Crystal, Space group, System, Functional, Remark, Result
clean (0001) facet of Ru, -, "tricarbonyl(trimethylenemethane)ruthenium adsorbed on a full inhibitor layer of trimethoxy(propyl)silane (bound by Si(nPr)(OMe)3 → SiC6H15O3* + ½ H2; 1.9 per nm²), 1.57 nm² of surface per supercell", r2SCAN+rVV10, not checked against measurements, molecular ΔE_ads (negative for binding) -0.55 eV
amorphous SiO2 with 4.1 OH per nm², -, "band of the O-H stretch of hydrogen-bonded OH bonded to Si (the higher in wavenumber of 2 such; 2 modes per cell) at the reacting site after the step O-SiHCl2* + H2O → O-SiHCl(OH)* + HCl (earlier: SiHCl3 binds at O-H and loses Cl as HCl), 1.5 nm² cell", rev-vdW-DF2, "such values missed their lab check in r2SCAN+rVV10; one small patch, and a learned potential made the glass; the product may have lower forms", intensity-weighted mean harmonic frequency 3311 cm-1
N_O defect in a-In-Ga-O (In/Ga = 3/1), -, "in place of an O atom that was bonded to two Ga (1.89, 1.98 Å) and two In (2.15, 2.45 Å)", HSE06, "a learned potential made the glass; not checked against measurements, and a related check on crystals missed; a single hole may be bound too weakly; one site in one model", donor level (1+/0) below Ec -0.08 eV; acceptor level (0/1-) below Ec 0.71 eV; donor level (1+/0) above Ev 2.34 eV; acceptor level (0/1-) above Ev 1.56 eV
gas-phase reaction SnF2(OH)2 → SnF2(OH) + OH, -, -, a collision-limit estimate on PBE0-D3(BJ), not checked against measurements, log10 of the upper limit to the high-pressure-limit rate constant (s⁻¹) at 200 °C -20.1; log10 of the upper limit to the high-pressure-limit rate constant (s⁻¹) at 300 °C -13.5; log10 of the upper limit to the high-pressure-limit rate constant (s⁻¹) at 400 °C -8.8
Cl substituting for Si at the coincidence interface of B20 CoSi(001) with Ti(0001), -, "substituting on the most compressed Si site, one solute atom per 1.15 nm², matched at 6:15 surface cells, rotated by 0°, Ti strained by 3.4% and -0.5%", r2SCAN, "not checked against measurements; an idealized interface, with no sites tried inside the Ti; the partner has distorted; a lower structure may exist; a lower, rearranged form isn't counted; the host has moments that may be an artifact; the interface was relaxed in a higher electronic state", ΔE_seg from a substitutional site in bulk CoSi (negative = attractive) -0.26 eV
zinc-blende GaSb, F-43m, "Ge on Sb's site, charge -1, no free-carrier scattering, 1e20 defects/cm³", HSE06 (partly with r2SCAN force constants) + T-matrix and Boltzmann transport, the same calculation in r2SCAN missed its lab check on dopants that give free carriers; the defect's scattering is probably a little low, lattice thermal conductivity κL at 200 K 53.5 W/m·K; lattice thermal conductivity κL at 400 K 26.1 W/m·K; lattice thermal conductivity κL at 600 K 16.6 W/m·K
"SiMe3(NMe2) adsorbed on Si(100)-(2×1), with one F on each dimer atom", -, "molecular adsorbate, areal density 0.85 nm⁻²", RPBE-D3//r2SCAN+rVV10, not checked against measurements, binding energy to the surface (negative if bound) -0.27 eV
amorphous InGaZnO4 cooled from the melt at 3 K/ps, -, "O atom (bonded to 2 Ga and 2 Zn; 3.24 Å from the defect) at an O vacancy (charge 0; the missing O was bonded to 2 Ga and 1 Zn; nearest metals Zn at 1.4 Å, Ga at 1.6 Å, Ga at 2.6 Å, Ga at 3.2 Å and Zn at 3.5 Å)", r2SCAN, such values missed their lab check; a learned potential made the glass, NQCC C_Q for ¹⁷O -2.60 MHz; quadrupolar asymmetry 0.68
clean (100)-oriented TiN surface, -, "(1-ethyl-1,4-cyclohexadiene)(ethylbenzene)ruthenium adsorbed on a full inhibitor layer of acetic acid (bound by AcOH → C2H3O2* + ½ H2; 5.6 per nm²), less one molecule per cell,, 1.78 nm² of surface per supercell", rev-vdW-DF2//r2SCAN+rVV10, not checked against measurements, molecular ΔE_ads (negative for binding) -0.89 eV
Heusler AlScNi2, -, "(001) single crystal, transport along [110], fully diffuse surface scattering (p = 0)", r2SCAN + a Boltzmann size-effect model, not checked against measurements; its bulk resistivity comes from a calculation that missed its lab check, "295 K resistivity of a square nanowire, 5 nm × 5 nm cross-section 35.1 μΩ cm; 295 K resistivity of a square nanowire, 10 nm × 10 nm cross-section 23.7 μΩ cm; 295 K resistivity of a square nanowire, 20 nm × 20 nm cross-section 18.2 μΩ cm"
"hydroxylated α-Al2O3(0001), with 15.3 bridging OH per nm²", -, "band of the bend of OH bonded to two Al and Hf (the lower in wavenumber of 2 such; 2 modes per cell) at the reacting site after the step O-H* + HfCl4 → O-HfCl3* + HCl, 1.4 nm² cell", rev-vdW-DF2, such values missed their lab check in r2SCAN+rVV10; the product may have lower forms, intensity-weighted mean harmonic frequency 841 cm-1
Ir7Mg4As6, Im-3m, cell and coordinates from the r²SCAN meta-GGA, r2SCAN + Boltzmann transport with a constant mean free path, not checked against measurements, "orbital magnetoresistance with the field perpendicular to the current (three-axis average, field × mean free path = 100 T nm) 4.3 %; orbital magnetoresistance with the field perpendicular to the current (three-axis average, field × mean free path = 1000 T nm) 57 %; longitudinal Lorentz-force magnetoresistance Δρ/ρ0 (three-axis mean, B × mean free path = 100 T nm) 2.4 %; longitudinal Lorentz-force magnetoresistance Δρ/ρ0 (three-axis mean, B × mean free path = 1000 T nm) 27 %"